Computed values

orthorhombic Ba2FeTiO6 (space group Pmmm) | r2SCAN+U | volume 12.7 Å³ per atom
tetragonal LuAcO3 (space group I4/mcm) | HSE06 hybrid DFT | volume 15.2 Å³ per atom